F-43m GaP containing 3.9×10²⁰ cm⁻³ of C_P defects (1.56% of P sites) (periodic dopants in charge state q = 0, undoped lattice parameters from r2SCAN, w/o SOC) was studied in r2SCAN meta-GGA (remark: not checked against measurements), where its position of the L conduction-band minimum relative to Ec before doping equals 0.184 eV, its doping shift ΔEL − ΔEc of the CB valley at L relative to the band edge equals -0.026 eV, its Γ-valley energy relative to the conduction band minimum in the undoped host equals 0.486 eV and its doping-induced shift of the Γ valley relative to the conduction band edge equals -0.041 eV. F-43m AlSb containing 2.7×10²⁰ cm⁻³ of Ge_Sb defects (1.56% of Sb sites) (ordered neutral dopants, r2SCAN+rVV10 lattice parameters of the pristine host, spin-orbit coupling neglected) was studied in r2SCAN meta-GGA (remark: not checked against measurements), where its position of the L conduction-band minimum relative to Ec before doping equals 0.229 eV, its doping shift ΔEL − ΔEc of the CB valley at L relative to the band edge equals -0.005 eV, its Γ-valley energy relative to the conduction band minimum in the undoped host equals 0.626 eV and its doping-induced shift of the Γ valley relative to the conduction band edge equals -0.016 eV. Within r2SCAN meta-GGA, F-43m SiGe containing 3.7×10²⁰ cm⁻³ of Zn_Ge defects (1.56% of Ge sites) (ordered alloy phase, periodic dopants in the neutral charge state, undoped r2SCAN lattice vectors, spin-orbit effects omitted) (remark: not checked against measurements) is found to have a position of the L conduction-band minimum relative to Ec before doping of 0.421 eV and a doping shift ΔEL − ΔEc of the CB valley at L relative to the band edge of -0.005 eV. Within LAK on r2SCAN geometries, GaP (F-43m) with 6.25% of the P atoms replaced by Ge (1.5×10²¹ cm⁻³) (periodic dopants in charge state q = 0, undoped lattice parameters from r2SCAN, w/o SOC) (remark: not checked against measurements) is found to have a position of the L conduction-band minimum relative to Ec before doping of 0.234 eV, a doping shift ΔEL − ΔEc of the CB valley at L relative to the band edge of -0.002 eV, a Γ-valley energy relative to the conduction band minimum in the undoped host of 0.657 eV and a doping-induced shift of the Γ valley relative to the conduction band edge of 0.062 eV. GaP (F-43m) with Ge on 3.12% of the P sites (7.7×10²⁰ cm⁻³) (periodic array of neutral dopants, at the undoped r2SCAN lattice, no spin-orbit coupling) was studied in r2SCAN meta-GGA (remark: not checked against measurements), where its position of the L conduction-band minimum relative to Ec before doping equals 0.184 eV, its doping shift ΔEL − ΔEc of the CB valley at L relative to the band edge equals 0.000 eV, its Γ-valley energy relative to the conduction band minimum in the undoped host equals 0.486 eV and its doping-induced shift of the Γ valley relative to the conduction band edge equals 0.073 eV. F-43m SiGe containing 3.7×10²⁰ cm⁻³ of Tl_Si defects (1.56% of Si sites) (ordered alloy phase, periodic dopants in the neutral charge state, undoped r2SCAN lattice vectors, spin-orbit effects omitted) was studied in TASK on r2SCAN geometries (remark: not checked against measurements), where its position of the L conduction-band minimum relative to Ec before doping equals 0.541 eV and its doping shift ΔEL − ΔEc of the CB valley at L relative to the band edge equals -0.010 eV. Within r2SCAN meta-GGA, ZnTe (F-43m) with Br on 6.25% of the Te sites (1.1×10²¹ cm⁻³) (periodic array of neutral dopants, at the undoped r2SCAN+rVV10 lattice, no spin-orbit coupling) (remark: not checked against measurements) is found to have a position of the L conduction-band minimum relative to Ec before doping of 0.355 eV and a doping shift ΔEL − ΔEc of the CB valley at L relative to the band edge of 0.191 eV. Within LAK on r2SCAN geometries, AlSb (F-43m) with O on 3.12% of the Sb sites (5.4×10²⁰ cm⁻³) (periodic array of neutral dopants, at the undoped r2SCAN+rVV10 lattice, site symmetry 3m, no spin-orbit coupling) (remark: not checked against measurements) is found to have a position of the L conduction-band minimum relative to Ec before doping of 0.216 eV, a doping shift ΔEL − ΔEc of the CB valley at L relative to the band edge of 0.023 eV and a Γ-valley energy relative to the conduction band minimum in the undoped host of 0.705 eV. Within LAK on r2SCAN geometries, F-43m GaSb containing 5.5×10²⁰ cm⁻³ of Sn_Sb defects (3.12% of Sb sites) (ordered neutral dopants, r2SCAN+rVV10 lattice parameters of the pristine host, spin-orbit coupling neglected) (remark: not checked against measurements) is found to have a position of the L conduction-band minimum relative to Ec before doping of 0.126 eV, a doping shift ΔEL − ΔEc of the CB valley at L relative to the band edge of -0.016 eV, a conduction valley offset ΔEΔ from the band edge at k/kX = 0.81 in the undoped crystal of 0.455 eV and a doping-induced change in the Δ-valley energy (k = 0.81 ΓX) relative to the conduction band edge of -0.023 eV. Within TASK on r2SCAN geometries, ZnTe (F-43m) with Ga on 3.12% of the Zn sites (5.6×10²⁰ cm⁻³) (periodic array of neutral dopants, at the undoped r2SCAN+rVV10 lattice, no spin-orbit coupling) (remark: not checked against measurements) is found to have a position of the L conduction-band minimum relative to Ec before doping of 0.259 eV.